hybrid DFT (HSE06) run on Mo₂CoB₂(1 0 0) (space group Immm, orthorhombic), 7.9 Å film (remark: doubtful: it includes the strain energy of another functional's geometry) finished: surface energy = 4.12 J/m2
r²SCAN+SOC run on K3Na3Bi2 (space group P3m1), (11-20) surface, 14.1 Å film (remark: doubtful: it includes the strain energy of another functional's geometry) finished: surface energy = 0.30 J/m2
hybrid DFT (HSE06) run on TaNb₃Mo(0 1 0) (space group P1̄, triclinic), 10.3 Å film (remark: doubtful: it includes the strain energy of another functional's geometry) finished: surface energy = 2.57 J/m2
hybrid DFT (HSE06) run on MoAl₂(0 0 1) (space group Cmcm, orthorhombic), 7.3 Å film (remark: doubtful: it includes the strain energy of another functional's geometry) finished: surface energy = 2.46 J/m2
DFT (r2SCAN) run on Y₅CuGa₄(1 0 1) (space group P4/mmm, tetragonal), 6.8 Å film finished: surface energy = 1.29 J/m2
hybrid DFT (HSE06) run on ZrNiSi(112̄0) (space group P6₃mc, hexagonal), 6.0 Å film (remark: doubtful: it includes the strain energy of another functional's geometry) finished: surface energy = 2.36 J/m2
DFT-LDA run on Fe₂Al(0001) (space group P3̄m1, trigonal), 10.2 Å film finished: surface energy = 3.18 J/m2
DFT (PBEsol) run on NbW₂Mo(1 1 0) (space group Fm3̄m, cubic), 4.5 Å film finished: surface energy = 3.13 J/m2
PET-OMat-S (machine-learned potential) run on CoNi₂Cu(112̄0) (space group R3̄m, rhombohedral), 3.7 Å film finished: surface energy = 2.27 J/m2
DFT (PBEsol) run on Ta₂Co₆B(1 1 1) (space group Fm3̄m, cubic), 12.7 Å film finished: surface energy = 2.91 J/m2
r²SCAN+D3(BJ)+SOC run on Mg2YAs2 (space group P-3m1), (10-11) surface, 13.1 Å film (remark: doubtful: it includes the strain energy of another functional's geometry) finished: surface energy = 0.86 J/m2
hybrid DFT (HSE06) run on Cu2InAlTe4 (space group I-4), (100) surface, 9.1 Å film finished: surface energy = 0.60 J/m2